ωB97M-V/C-PCM//B3LYP-D4 run on reaction of CH3C(O)OOH with SiF3(SbH2) in water to give CH3COOH and SiF3(OSbH2), purely implicit solvation in pure water, undissociated molecules at 1 M (remark: checked against only a few measurements) finished: free energy of reaction ΔGr (T = 25 °C) = -428.3 kJ mol⁻¹
r²SCAN-D4//ωB97X-D3(BJ) run on gas-phase ion-pair formation e⁻ + YH(tBu)2 → Y(tBu)2⁺ (rearranged) + H⁻ + e⁻ (remark: not checked against measurements) finished: thermodynamic threshold (T = 0 K) = 7.12 eV
RPBE run on interfacial Pt in the Cu(111)/N-TaN(0001) coincidence interface (N-terminated TaN, WC structure type), Γ = 1/0.66 atoms/nm², 4:3 interface supercell, twisted by 30°, TaN lattice strained -0.6% and -0.6% (remark: not checked against measurements; an idealized interface, with no sites tried inside the TaN) finished: lowest segregation energy, referenced to a substitutional site in bulk Cu (negative values favour segregation) = -0.04 eV
r²SCAN+rVV10 with HSE06 band edges run on ordered GeSe0.75S0.25 in P-1, No. 2, substitutional niobium on the germanium site (Nb_{Ge}), ordered alloy, 2i site, 1 S + 2 Se nearest neighbours at a mean 2.53 Å, under the growth conditions most favourable to the defect, Δμ_Nb = -2.6 eV, Δμ_Ge = 0 eV (remark: the defect may not keep this charge in a larger cell; not checked against measurements) finished: E_f(q = +3, EF = E_VBM) = 2.06 eV, E_f(q = -3, EF = E_VBM) = 6.60 eV
DD-RSH-CAM run on ordered Hf0.5Zr0.5O2 in P2_1, No. 4, substitutional potassium on the hafnium site (K_{Hf}), alloy with ordered site occupancies finished: (+2/+1) charge transition level above the VBM = 1.44 eV, (+2/+1) charge transition level below the CBM = 5.28 eV, (+1/-1) charge transition level above the VBM = 2.00 eV, (+1/-1) charge transition level below the CBM = 4.72 eV, (-1/-3) charge transition level above the VBM = 2.34 eV, (-1/-3) charge transition level below the CBM = 4.38 eV
ωB97M-V//ωB97X-D3(BJ) run on the gas-phase ligand exchange MoH3Cl + SiH4 → MoH4 + SiH3Cl finished: Eckart tunneling correction factor for the highest transition state at 100 °C = 1, Eckart tunneling correction factor for the highest transition state at 200 °C = 1, Eckart tunneling correction factor for the highest transition state at 300 °C = 1, Eckart tunneling correction factor for the highest transition state at 400 °C = 1
r²SCAN on r²SCAN+rVV10 geometries run on hydroxylated anatase TiO2(001), with 4.7 terminal OH per nm², intact adsorbed HfBr4, coverage 0.78 per nm² (remark: the real surface's full reconstruction is left out) finished: adsorbate-induced vacuum level shift relative to the adsorbate-free surface = 0.37 eV
PBEsol on HSE06 geometries run on monoclinic ZrO2 in P21/c, Y on Zr's site next to a vacancy of O, charge 0, spin 1/2, on the O site with 3 Zr at a mean 2.09 Å, about C1 symmetry, nucleus: Zr with 7 O at 2.06 to 2.27 Å, 3.4 Å from the atom with the most spin finished: atomic spin population (Voronoi partitioning) = 0.008 electrons
optB88-vdW//rev-vdW-DF2 run on reaction MoCp2Cl2* → MoCpCl2* + (Cp)* on Mo(110) precovered with 11.4 H per nm², slab cell with a surface area of 1.75 nm² (remark: the same calculation in rev-vdW-DF2 missed its lab check on clean surfaces' barriers; any barrier to entering the layer is left out; DFT didn't follow the whole path) finished: TS energy vs. gas-phase reactant = -1.06 eV
LAK on r²SCAN geometries run on amorphous In-Ga-Zn oxide (In:Ga:Zn = 3:2:1), Ga atom (bonded to 4 O; 3.41 Å from the defect) at interstitial H (charge +1; as a hydroxyl; nearest metals Ga at 2.4 Å, In at 2.6 Å, Ga at 2.7 Å, Ga at 2.7 Å and In at 3.2 Å) (remark: such values missed their lab check; a learned potential made the glass; the sign means little, as η is near 1) finished: ⁷¹Ga quadrupolar coupling constant C_Q = -23.2 MHz
ωB97M-V/SMD//B3LYP-D4 run on Si-Ge bond breaking by HF(aq) in SiGe modeled as a Si(GeH3)(OH)2-GeH3 cluster, no further explicit waters, etchant at 1 mol/L, an alternative to the lowest path found, dissociative path (remark: this method missed its lab check; ωB97M-V's barriers for Ge and SiGe are far above those from measured etch rates) finished: Gibbs free energy of activation ΔG‡ at 25 °C for the greatest climb from the reactants or any previously reached minimum = 169.5 kJ mol⁻¹
PBEsol run on zinc monoxide in P6_3mc, No. 186, wurtzite-type, uniaxial tensile stress ∥ [2-1-10] added to a fixed isotropic tension of 2 GPa, cell otherwise relaxed, stress and strain taken from the prestressed state finished: σ_true (tension, ε = 15%) = 15.7 GPa, σ_true (tension, ε = 17.5%) = 17.3 GPa, σ_true (tension, ε = 20%) = 17.6 GPa, σ_true (tension, ε = 20.6%) = 17.5 GPa, σ_true (tension, ε = 21.2%) = 15.1 GPa
LC-ωPBE-D3(BJ)/SMD//B3LYP-D4 run on reaction of the silicon oxynitride model cluster Si(OSiH3)2(NH2)-NHSiH3 with H3PO4 and H3O⁺ in water to break the Si–N bond, 3 extra explicit H2O, [preassociated etchant] = 1 M, associative mechanism (remark: this method missed its lab check; probably overstates the barrier, as another protonated group would leave first; ωB97M-V's Si-N barriers are far below those from measured etch rates) finished: Gibbs free energy of activation ΔG‡ at 25 °C for the greatest climb from the reactants or any previously reached minimum = 23.7 kJ mol⁻¹, log10 of the Eyring rate constant per bond (s⁻¹) at 25 °C and 1 M preassociated etchant = 8.6
HSE06 ΔSCF on r²SCAN+rVV10 geometries run on pristine p(2×2)-reconstructed Ge(100) with buckled dimers, N atom (in H3N2; bonded to H and N, and to Ge of the surface) of the adsorbed product of the step N2H4 → NHNH2* + H* (N2H4 dissociates at a bond to H), surface coverage 0.78 nm⁻² (remark: not checked against measurements; the product may have lower forms) finished: ΔBE(N 1s) vs. N bonded to 2 H and N in N2H4(g) = -1.89 eV
r²SCAN run on interstitial fluorine in amorphous InGaZnO4 quenched at 270 K/ps, EF = E_CBM, μ = ½E(F2) (remark: a learned potential made the glass; not checked against measurements) finished: std. dev. of formation energy over sites, q = -1 = 0.28 eV
RPBE//rev-vdW-DF2 run on SiH4 adsorbed on Si-terminated CoSi2(111) precovered with 1.8 PF3 per nm², 1.12 nm² cell (remark: the same calculation in rev-vdW-DF2 missed its lab check on clean surfaces) finished: adsorption energy ΔE_ads (exothermic negative) = 0.12 eV, change in E_ads with respect to the pristine surface (positive = less strongly bound) = 0.02 eV
RPBE ΔSCF on r²SCAN+rVV10 geometries run on bare W(110), C atom (in C8H21N2Si; bonded to H, N and C, and to 2 W of the surface) of reacted SiH2(NEt2)2 (split into C8H21N2Si (on W) and H (on W)), coverage 0.67 per nm² (remark: not checked against measurements; other products may be lower) finished: core-level C 1s binding-energy shift (relative to C bonded to 2 H, N and C in gaseous SiH2(NEt2)2, after adding the adsorbate-free surface's work function) = -0.90 eV
DD-PBE0 on HSE06 geometries run on zinc-blende gallium monoarsenide in F-43m, No. 216, vacancy-selenium pair (V_{Ga}–Se_{As}), charge 0, spin 1, about Cs symmetry, nucleus: Ga with 4 As at 2.44 to 2.47 Å, 2.44 Å from the atom with the most spin, mean of 2 alike (remark: the ground state is unsure; the isotropic part lacks core polarization) finished: ⁶⁹Ga isotropic hyperfine coupling = -18.9 MHz, axial hyperfine coupling constant b of ⁶⁹Ga (with A∥ = a + 2b) = 2.03 MHz
BEEF-vdW on rescaled rev-vdW-DF2 geometries run on inward diffusion of N at the Si/Ti-terminated C54-TiSi2(131) surface, axes a < b < c, 1.4 N atoms/nm², from its most stable site on the surface to that up to 2.15 Å deep (remark: not checked against measurements) finished: overall barrier height excluding zero-point energy = 1.48 eV
HSE06 run on O vacancy with added NH near the interface of SiO2 on Si0.5Ge0.5(001) strained to Si, depth in Si0.5Ge0.5 = 0.3 Å, relative to interface 1 (remark: one site in one model) finished: M_tot (spin) for charge state 0 = 0.00 Bohr magnetons
PBEsol run on Sn_3 on Si(100)-(2×1) fully terminated by H at one H per dimer atom, most stable structure located, not reacted with the substrate (remark: the same calculation in r2SCAN+rVV10 missed its lab check; the intact adatom is only metastable; rests on an intact structure that is metastable against reacting with the surface; the heaped form may be barely stable, or a saddle) finished: energy gain per atom on clustering of isolated adatoms (positive if clustering is favourable) = 0.76 eV, ΔE for detaching one adatom to infinite separation on the surface = 1.11 eV
rev-vdW-DF2 run on clean nickel (111) surface, ordered monolayer of the carboxylic acid C3H6O2 (R-COOH → RCOO* + ½ H2, R = ethyl), Γ = 5.5 molecules nm⁻², 2/cell finished: average number of molecule–surface bonds = 2 per molecule, mean bonding distance between oxygen in the molecule and nickel in the surface = 1.95 angstrom
TASK run on an O vacancy near the interface of amorphous ZrO2 on amorphous SiO2, 2.7 Å into the amorphous SiO2 from interface 2, at a site bonded to 2 Si (remark: one site in one model; a metastable level in HSE06; not converged with the cell's size; the same calculation in HSE06 missed its lab check) finished: (+2/+1) charge transition level above the VBM of amorphous ZrO2 = 2.77 eV, (+1/0) charge transition level above the VBM of amorphous ZrO2 = 1.53 eV
r²SCAN+rVV10 run on one Co adatom on monolayer WS2 stretched biaxially by 1.5% finished: adatom–S bond length (shortest) at the lowest-barrier diffusion transition state = 2.04 angstrom, vertical distance above the clean surface's outermost atom at the saddle of the minimum-barrier hop = 1.02 angstrom, q_Bader(TS), lowest-barrier hop = 0.53 e, absolute value of the Hirshfeld-projected spin moment on the adatom, easiest-hop TS = 1.29 Bohr magnetons
RPBE on rescaled PBEsol geometries run on nickel monoaluminide in Pm-3m, No. 221, atomic carbon adsorbed on the (110) surface, C line density of one atom per 9.9 Å of ledge, unreconstructed vicinal (5 4 -1) face with ledges along [1-11] and terraces 10.5 Å across (remark: the same calculation in r2SCAN+rVV10 missed its lab check) finished: energetic preference for the best step site over the best terrace site (positive for accumulation at steps) = -0.09 eV, change in step energy per unit length on moving C from the terrace to the step = 9 meV/Å, base-10 logarithm of the occupation of the most favourable step site relative to the most favourable terrace site (dilute Boltzmann approximation, 25 °C) = -1.6, base-10 logarithm of the occupation of the most favourable step site relative to the most favourable terrace site (dilute Boltzmann approximation, 200 °C) = -1.0, base-10 logarithm of the occupation of the most favourable step site relative to the most favourable terrace site (dilute Boltzmann approximation, 400 °C) = -0.7
harmonic transition-state theory on RPBE//rev-vdW-DF2 run on reaction Ru(C6H6)(tmm)* → Ru(cyclo[CCHCHCHCHCH])(tmm)* + H* on Ru(0001) precovered with 7.5 NH per nm², 1.59 nm² cell, tmm: trimethylenemethane (remark: the layer has a lower arrangement that the search missed; the barrier may be too high, as the path starts above the reactants' lowest state; any barrier to entering the layer is left out; may be too fast, as any rise to the separated fragments isn't counted) finished: log10 of the reactive uptake coefficient at 300 °C, excluding site blocking by the layer = -17.9
r²SCAN+rVV10 run on yttrium-doped Hf0.75Zr0.25O2 in the polar Pca2_1 phase, Y on 12.5% of cation sites with compensating V_O on 3.12% of O sites, fully relaxed, one Hf21Zr7Y4O62 special quasirandom structure (SQS), single-domain, x_1 along the long axis and x_3 along P, with P referenced to fluorite finished: piezoelectric tensor component e33 at fixed internal coordinates = 0.50 C/m², e33 − e33^(0), with e33^(0) the clamped-ion term = -1.23 C/m², clamped-ion elastic stiffness C33 = 428 GPa
LC-ωPBE-D3(BJ)/SMD//B3LYP-D4 run on the aqueous cleavage of the Ge-Ge bond of Ge(OGeH3)3-GeH3 (a cluster model of germanium under its native oxide) by HF2⁻, 3 further explicit waters, etchant at 1 mol/L, associative path (remark: this method missed its lab check; rough, as its top isn't a saddle; ωB97M-V's barriers for Ge and SiGe are far above those from measured etch rates) finished: Gibbs free energy of activation ΔG‡ at 25 °C for the greatest climb from the reactants or any previously reached minimum = 160.5 kJ mol⁻¹, log10 of the pseudo-first-order Eyring rate constant per bond in s⁻¹ at 25 °C and 1 mol/L etchant = -15.3
r²SCAN+rVV10 run on NH2/NH-terminated β-Si3N4(0001) (6.0 and 6.0 nm⁻², respectively), reaction N-H* + SiH3Cl → N-SiH3* + HCl (first ligand exchange), A_cell = 1.50 nm² finished: ε_HOMO of the starting slab relative to the vacuum level = -4.24 eV, pre-reaction slab LUMO (vs. vacuum) = -0.54 eV, ε_HOMO of the product slab relative to the vacuum level after removal of any volatile product = -4.53 eV, energy of the slab's lowest unoccupied state relative to the vacuum level after reaction and removal of any gas-phase product = -0.65 eV
PBEsol on HSE06 geometries run on Si4O5N2/Si(001), interstitial H (charge +1; 5.4 Å into the Si from the interface; nearest its centre are H at 0.0 Å, Si at 1.6 Å and Si at 1.6 Å) in a stack (remark: atoms' shifts narrowly missed their lab check; one small model of the interface) finished: initial-state contribution to the defect-induced Si 2p binding-energy shift of an atom 4.2 Å from the defect's center = 0.30 eV
r²SCAN+rVV10 on rescaled r²SCAN geometries run on trinickel aluminide in Pm-3m, No. 221, S bound to the Al vacancy, vacancy creation plus S insertion beside 12 Ni, H2S dissociating to supply S and give off H2, removed Al at the pure element's chemical potential (remark: not checked against measurements; run without spin, though r2SCAN would give the crystal moments) finished: solution energy without ZPE correction = 2.13 eV, energy of dissolution (r2SCAN ZPVE included) = 2.03 eV
HSE06 ΔSCF on r²SCAN+rVV10 geometries run on sphalerite-type ZnS(110) with one H2S for each top-layer Zn, one third of them dissociated into SH and H, Al atom (in C2H6Al; bonded to 2 C, and to 2 S of the surface) of the adsorbed product of the step S-H* + AlMe3 → S-AlMe2* + CH4, surface coverage 0.82 nm⁻² (remark: not checked against measurements; the surface is metastable, as it has a lower form; the product may have lower forms) finished: aluminum 2p3/2 core-electron binding energy shift (ΔCEBE) from Al bonded to 3 C in an isolated Al(CH₃)₃ molecule = -1.42 eV